bare Cu(111) surface, reaction [C4H9S]* + Cu(hfac)2 → hfac* + [C4H9S]Cu(hfac) (Cu(hfac)2 = bis(hexafluoroacetylacetonato)copper) at a full inhibitor layer of butanethiol (bound by BuSH → C4H9S* + ½ H2; 6.1 per nm²), less one molecule per cell,, surface cell area 1.48 nm², p = 10 Pa by transition-state theory on rev-vdW-DF2//r²SCAN+rVV10 (remark: not checked against measurements; a surface atom is drawn up, over an unknown barrier; from a constrained structure, not a true saddle; with estimated vibrations) => log10 of the reaction probability per collision (250 °C) -19.1
bare W(110) surface, reaction C3H9Si* → CH3* + C2H6Si* at a full inhibitor layer of chlorotrimethylsilane (bound by SiMe3Cl → SiC3H9* + Cl*; 2.0 per nm²), 1.48 nm² of surface per supercell by transition-state theory on rev-vdW-DF2//r²SCAN+rVV10 (remark: r2SCAN+rVV10 missed its lab check on layers' densities and losses; faster ways of decomposing weren't searched; the product can fall back, so it assumes a further step that takes 1 s; the products may lie far above their lowest places; with estimated vibrations) => log10 of the net rate per site in s⁻¹, ignoring competing reactions (150 °C) -5.3, log10 of the net rate per site in s⁻¹, ignoring competing reactions (250 °C) -4.3, log10 of the net rate per site in s⁻¹, ignoring competing reactions (350 °C) -3.7, log10 of the net rate per site in s⁻¹, ignoring competing reactions (450 °C) -3.2
La2O3(0001) (hexagonal, hydroxylated, 10.0 OH/nm²), tricarbonyl(2,3-dimethylbutadiene)ruthenium adsorbed, surface cell area 1.20 nm², p = 10 Pa by transition-state theory on ωB97M-V//r²SCAN+rVV10 (remark: not checked against measurements; the slab has a lower form; the surface has many forms, and lower ones may exist) => log10 of the equilibrium fractional coverage by the intact molecule, ignoring reactions (250 °C) -6.5
clean (100)-oriented TiN surface, reaction [C4H10Si]H* + MoO2Cl2 → [C4H10Si]MoO2Cl* + HCl at a full inhibitor layer of butylsilane (bound by SiH3(nBu) → SiC4H11* + ½ H2; 5.6 per nm²), surface cell area 1.78 nm², p = 10 Pa by transition-state theory on rev-vdW-DF2//r²SCAN+rVV10 (remark: not checked against measurements; from a constrained structure, not a true saddle; the reference layer relaxed to a lower form; the top may be a constrained point on the way into the layer; with estimated vibrations) => log10 of the rate constant of the reaction from the adsorbed state in s⁻¹ (400 °C) -12.2
Mo native oxide, modeled as a-MoO3 with 4.1 OH/nm², reaction C4H12NSi* + H2O → C4H13NOSi + H* at a full inhibitor layer of bis(dimethylamino)dimethylsilane (bound by SiMe2(NMe2)2 + H* → SiC4H12N* + C2H7N; 2.0 per nm²), 1.46 nm² of surface per supercell by rev-vdW-DF2//r²SCAN+rVV10 (remark: r2SCAN+rVV10 missed its lab check on layers' densities and losses; one patch of a glass that a learned potential made) => reaction energy (from the separated reactants to the separated products) 0.84 eV
hydroxylated monoclinic ZrO2 (-111) surface with a bridging OH density of 4.5 nm⁻², H2O adsorbed on a full inhibitor layer of ethanol (bound by EtOH + OH* → C2H5O* + H2O; 4.5 per nm²), 1.33 nm² of surface per supercell by r²SCAN+rVV10 => shortest distance from the molecule's O to the surface's Zr 2.28 Å, shortest distance from the molecule's H to the surface's O 1.50 Å, elongation of the molecule's most stretched O-H bond on adsorption 8 %, net Bader charge of the adsorbed molecule 0.00 e
wurtzite CoO(0001) with 5.7 bridging OH per nm² (a model of native cobalt oxide), reaction Ru(tmm)(CO)3 → Ru(tmm)(CO)2* + CO (Ru(tmm)(CO)3 = tricarbonyl(trimethylenemethane)ruthenium) at a full inhibitor layer of butylphosphonic acid (bound by BuPO3H2 → PC4H10O3* + H*; 2.8 per nm²), less one molecule per cell,, surface cell area 1.40 nm², p = 10 Pa by transition-state theory on optB88-vdW//r²SCAN+rVV10 (remark: not checked against measurements; a product has no bond to the surface, and might desorb; an unconfirmed saddle; this method nearly closes the oxide's gap; with estimated vibrations) => log10 of the reverse rate constant in s⁻¹ (250 °C) 3.3
bare Si0.5Ge0.5(100) in the p(2×2) buckled-dimer reconstruction, reaction Si3H8 → SiH2(SiH3)* + SiH3*, 1.22 nm² of surface per supercell by optB88-vdW//r²SCAN+rVV10 (remark: r2SCAN+rVV10 missed its lab check on barriers; a higher saddle may lie on the way; a lower path may exist; an unconfirmed saddle; one random arrangement of the alloy) => activation barrier (from the adsorbed state) 0.43 eV, transition-state energy (relative to the separated reactants) -0.41 eV
Ge(100)-(2×1) with H-Ge-Ge-H surface dimers (one H per dimer atom), SiHCl3 adsorbed, surface cell area 1.28 nm², p = 10 Pa by transition-state theory on ωB97M-V//r²SCAN+rVV10 (remark: not checked against measurements) => log10 of the equilibrium fractional coverage by the intact molecule, ignoring reactions (250 °C) -8.7
SiOCH, modeled as methylated amorphous SiO2 with 2.8 Si-CH3 and 1.4 OH per nm², tricarbonyl(trimethylenemethane)ruthenium adsorbed on a full inhibitor layer of (tert-butyl)(dimethylamino)dimethylsilane (bound by SiMe2(tBu)(NMe2) + H* → SiC6H15* + C2H7N; 0.7 per nm²), 1.45 nm² of surface per supercell by transition-state theory on r²SCAN+rVV10 (remark: not checked against measurements; one patch of a glass that a learned potential made; the slab may have a lower form; with estimated vibrations) => log10 of the rate constant of molecular desorption in s⁻¹ (150 °C) 12.0
bare Co(0001) surface, reaction RuCpEt(CO)2 → Ru(C5H5)Et(CO)* + CO* (RuCpEt(CO)2 = dicarbonyl(cyclopentadienyl)(ethyl)ruthenium), surface cell area 0.84 nm², p = 10 Pa by transition-state theory on optB88-vdW//r²SCAN+rVV10 (remark: r2SCAN+rVV10 missed its lab check on sticking probabilities) => log10 of the net rate per site in s⁻¹, ignoring competing reactions (150 °C) 4.2, log10 of the net rate per site in s⁻¹, ignoring competing reactions (250 °C) 4.2, log10 of the net rate per site in s⁻¹, ignoring competing reactions (350 °C) 4.1, log10 of the net rate per site in s⁻¹, ignoring competing reactions (450 °C) 3.2
bare Ru(0001) surface, reaction [C4H9Si]H* + Hf(NMe2)4 → [C4H9Si]Hf(NMe2)3* + HNMe2 (Hf(NMe2)4 = tetrakis(dimethylamido)hafnium) at a full inhibitor layer of butylsilane (bound by SiH3(nBu) → SiC4H10* + H2; 6.3 per nm²), surface cell area 1.57 nm², p = 10 Pa by transition-state theory on rev-vdW-DF2//r²SCAN+rVV10 (remark: not checked against measurements; from a constrained structure, not a true saddle; the reference layer relaxed to a lower form; with estimated vibrations) => log10 of the rate constant of the reaction from the adsorbed state in s⁻¹ (250 °C) -101.5
bare Pt(111) surface, (2,4-dimethylpentadienyl)(ethylcyclopentadienyl)ruthenium adsorbed, 1.07 nm² of surface per supercell by optB88-vdW//r²SCAN+rVV10 (remark: not checked against measurements; its electronic state is in doubt; the adsorbed molecule has a nearly broken bond) => molecular adsorption energy (negative if bound) -2.58 eV
non-crystalline Al2O3 with 7.2 surface OH groups per square nanometer, (cyclopentadienyl)indium adsorbed on a full inhibitor layer of (dimethylamino)trimethylsilane (bound by SiMe3(NMe2) + H* → SiC3H9* + C2H7N; 2.7 per nm²), less one molecule per cell,, 1.11 nm² of surface per supercell by transition-state theory on ωB97M-V//r²SCAN+rVV10 (remark: not checked against measurements; one patch of a glass that a learned potential made; the slab has a lower form; with estimated vibrations) => Arrhenius activation energy of molecular desorption (250 °C) 0.88 eV, log10 of the rate constant of molecular desorption in s⁻¹ (150 °C) 5.6, log10 of the rate constant of molecular desorption in s⁻¹ (250 °C) 7.6, log10 of the rate constant of molecular desorption in s⁻¹ (350 °C) 9.0
amorphous WO3 with 4.1 OH per nm² (a model of tungsten's native oxide), carrying the product of O-H* + RuCpEt(CO)2 → O-Ru(C5H5)(CO)2* + C2H6, H2 adsorbed, surface cell area 1.46 nm², p = 10 Pa by transition-state theory on HSE06-D3(BJ)//r²SCAN+rVV10 (remark: not checked against measurements; one patch of a glass that a learned potential made; the precursor's own reaction is doubtful) => log10 of the equilibrium fractional coverage by the intact molecule, ignoring reactions (250 °C) -8.0
amorphous TiO2 with 4.1 OH per nm², carrying the product of O-H* + RuCpEt(CO)2 → O-Ru(C5H5)(CO)2* + C2H6, reaction Ru(C5H5)(CO)2* + H2 → RuH(C5H5)(CO)2* + H* (with that H on an atom that held the fragment), 1.46 nm² cell by HSE06-D3(BJ)//r²SCAN+rVV10 (remark: not checked against measurements; a product has no bond to the surface, and might desorb; one patch of a glass that a learned potential made; other bonds change too) => reaction energy (from the separated reactants to the adsorbed products) -0.74 eV